DFT results

Q: What does HSE06 give for an Ag-for-Ni substitution (AgNi) in Ge2NiSi2Ti3 in Pm, no. 6 (1 in 4)?
A: The substitution energy is 1.56 eV.

Q: What does PBEsol give for ClF2Na(10-10) in R-3m, no. 166 (7.5 Å film)?
A: The ionization potential is 6.39 eV.

Q: What does vdW-DF2 give for Al2CoCuRu2(110) in P4/mmm, no. 123 (8.2 Å film)?
A: The work function is 5.00 eV.

Q: What does r2SCAN give for an In-for-Nb substitution (InNb) in Cs2F5NbORb in I4mm, no. 107 (1 in 4)?
A: The lattice constant a is 6.681 Å, the lattice constant c is 9.412 Å, the mean distance from the doped site to its nearest neighbour is 2.001 Å and the change in volume per atom is 0.795 %.

Task: estimate the HSE06 result for a neutral Al monovacancy (VAl) in AlN6Sc5 in Pmmm, no. 47 (48-atom cell).
Answer: computed widest gap near the Fermi level 1.284 eV and computed gap between filled and empty levels 0.000 eV

Task: estimate the r²SCAN+D3(BJ) result for Pd4Ag in C2/m.
Answer: density of states within about 0.4 eV of the Fermi level 1.366 states/eV per atom

Task: estimate the r2SCAN result for Cs2F5MoO in I4mm, no. 107.
Answer: mean electron mass 5.58 electron masses

Q: What does HSE06 give for a Lu-for-Sc substitution (LuSc) in OSc3 in R-3c, no. 167 (1 in 24)?
A: The substitution energy is 0.26 eV.

Q: What does LDA give for CHfTi2 in Cmmm, no. 65?
A: The density of states within about 0.2 eV of the Fermi level is 0.836 states/eV per atom and the mean Fermi velocity is 2.766 10⁵ m/s.

Task: estimate the PBEsol result for a neutral Mg vacancy (next to 2 Al and 10 Mg) in Mg14AlSn in P312 (48-atom cell).
Answer: density of states within about 0.4 eV of the Fermi level 0.449 states/eV per atom

Q: What does HISS give for CaPPt(11-20) in P-6m2, no. 187 (16.1 Å film)?
A: The computed band gap is 0.00 eV.

Task: estimate the r²SCAN+SOC result for a Na-for-Sn substitution (NaSn) in SnTi3 in Pm-3m, no. 221 (1 in 8).
Answer: density of states within about 0.4 eV of the Fermi level 1.273 states/eV per atom

Q: What does r²SCAN+D3(BJ)-ATM give for a P-for-S substitution (PS) (site 5 of 5) in ordered Hf0.5Zr0.5S1.25Se0.75 in P3m1, no. 156 (1 in 15) (remark: doubtful: the cell isn't fully relaxed)?
A: The computed widest gap near the Fermi level is 0.584 eV and the computed gap between filled and empty levels is 0.000 eV.

Q: What does r2SCAN give for Br6CoCs2Sc(10-10) in P-3m1, no. 164 (13.1 Å film)?
A: The net moment is 0.20 μB per atom.

Q: What does PBEsol give for an I-for-Te substitution (ITe) (site 2 of 2) in Ge6SSe3Te2 in P3m1, no. 156 (1 in 6) (remark: doubtful: it relaxed to a cell whose proportions differ from the given one's by over 8%)?
A: The substitution energy is 0.34 eV.

Q: What does mTASK give for AgGaMg2S4 in Fmm2, no. 42?
A: The median energy of the optical transitions is 8.870 eV.

Q: What does r2SCAN give for AlGaLiTi in Pmm2, no. 25?
A: The density of states within about 0.4 eV of the Fermi level is 0.359 states/eV per atom.

Task: estimate the HSE12 result for a two-dimensional crystal of AlInS2Se in Cmc2_1, no. 36 (1 layer).
Answer: electron affinity 4.16 eV

Task: estimate the r2SCAN result for a neutral La antisite on the K site (LaK) (site 1 of 2) in I6K2LaRb in R3, no. 146 (30-atom cell, from the pure elements).
Answer: defect formation energy 1.89 eV

Experimentally, GaSe (phase not stated) has an electron affinity of 3.35 eV.
Task: estimate the PBEsol+D3(BJ) result for a two-dimensional crystal of delta-GaSe (2 layers).
Answer: electron affinity 3.83 eV

Q: What does r2SCAN give for a Cr-for-Ta substitution (CrTa) in A15 SnTa3 (1 in 24)?
A: The lattice constant a is 5.275 Å, the mean distance from the doped site to its 14 nearest neighbours is 3.044 Å and the change in volume per atom is -1.029 %.

Task: estimate the PBEsol result for Y substituting for Zr in ZrIrIn5 in P4/mmm (1 in 4).
Answer: substitution energy -1.10 eV

Q: What does PBEsol give for Mg substituting for Al (site 1 of 2) in D022 VAl3 in I4/mmm (1 in 27)?
A: The density of states within about 0.4 eV of the Fermi level is 0.336 states/eV per atom.

Q: What does HSE06 give for La2NiSb(010) in Pnma, no. 62 (9.0 Å film)?
A: The work function is 3.05 eV.

Q: What does r2SCAN give for Ag2ScY3(101) in P4/mmm, no. 123 (6.8 Å film)?
A: The density of states within about 0.2 eV of the Fermi level is 1.213 states/eV per atom.

Task: estimate the LDA result for the (100) surface of Co3Si in Pmmn (7.9 Å film) (remark: doubtful: it includes the strain energy of another functional's geometry).
Answer: surface energy 2.99 J/m²

Task: estimate the PET-MAD-S 1.6 (machine-learned potential) result for Pd7InSb2 in I4/mmm.
Answer: elastic constant C44 58.45 GPa, Poisson's ratio (Hill average) 0.368, longitudinal speed of sound in a polycrystal 4.141 km/s, transverse speed of sound in a polycrystal 1.895 km/s and elastic Debye temperature 242.8 K

Q: What does HSE06 give for a neutral As vacancy in Ba2MnZn2As2O2 in I4/mmm (36-atom cell, from the pure elements) (remark: doubtful: it includes the strain energy of another functional's geometry)?
A: The defect formation energy is 2.80 eV.

Q: What does r2SCAN give for CGe3(11-20) in R-3m, no. 166 (9.1 Å film)?
A: The density of states within about 0.2 eV of the Fermi level is 0.312 states/eV per atom.

Q: What does LDA give for the (001) surface of ZrIn2 in I41/amd (20.3 Å film)?
A: The density of states within about 0.2 eV of the Fermi level is 0.415 states/eV per atom.

Task: estimate the r2SCAN result for TiPd2Zn3 in P4mm.
Answer: lattice constant a 3.181 Å, lattice constant c 8.604 Å, density 8.713 g/cm³, mean distance to the nearest neighbour 2.650 Å and shortest distance between two atoms 2.637 Å

Q: What does HSE06 give for AlBaGa3(100) in I4mm, no. 107 (9.1 Å film) (remark: doubtful: it includes the strain energy of another functional's geometry)?
A: The surface energy is 0.77 J/m².